Calculations on CH3O_ad → HCHO_ad + H_ad on TiSi2(021) (C49 phase, Si termination, axes b > c > a) with r2SCAN+rVV10//rev-vdW-DF2 (remark: not checked against measurements; the surface itself rearranges) yield a Δ_rE for separately adsorbed species of 0.37 eV.
Calculations on the elementary step MoOF* + * → MoF* + O* on Mo(321) with r2SCAN+rVV10//rev-vdW-DF2 (remark: this method puts whole depositions too far uphill) yield a Δ_rE for separately adsorbed species of -0.07 eV.
With rev-vdW-DF2, we obtain for Si2H6(a) → SiH3SiH2(a) + H(a) on Si-terminated t-MoSi2(112) predosed to a coverage of 12.1 O atoms/nm² (1.24 nm² cell) (remark: not checked against measurements; the surface itself rearranges; the layer has a lower arrangement that the search missed; may include a further rebuilding of the surface) a Δ_rE for separately adsorbed species of -0.21 eV.
With optB88-vdW//rev-vdW-DF2, we obtain for the elementary step CHCHCH(O)CHCCC* + * → CCHCH(O)CHCCC* + H* on Ru(10-11) (remark: not checked against measurements) a Δ_rE for separately adsorbed species of -0.66 eV.
Calculations on the etch step (*Ge)2(*SiF)GeF → the surface without it + GeF2(g) (GeF2 leaving, with its neighbour's F) on Si0.5Ge0.5(100)-(2×1), with one F on each dimer atom (1.22 nm² cell) with RPBE//r2SCAN+rVV10 (remark: not checked against measurements; for the first to leave a perfect terrace; one random arrangement of the alloy) yield a ΔE_rxn (to adsorbed products) of 3.01 eV.
With RPBE//rev-vdW-DF2, we obtain for Mo(NH3)Br2* decomposition to Mo(NH2)Br2* + H* over Mo/N-terminated β-Mo2N(001) (remark: this method puts whole depositions too far uphill) a Δ_rE for separately adsorbed species of 0.16 eV.
Calculations on conversion of the ring species cyclo[CCHCHCHCH]* to cyclo[CCCHCHCH]* with release of H* onto Al/Rh-terminated RhAl(110) with r2SCAN+rVV10//rev-vdW-DF2 (remark: not checked against measurements) yield a Δ_rE for separately adsorbed species of -0.29 eV.
Calculations on the step in which adsorbed MoOCl4 and adsorbed SiH3 react to give adsorbed MoOCl3 and adsorbed SiH3Cl on Si-terminated Mo3Si(110) with RPBE//rev-vdW-DF2 (remark: this method puts whole depositions too far uphill) yield a Δ_rE for separately adsorbed species of -0.43 eV.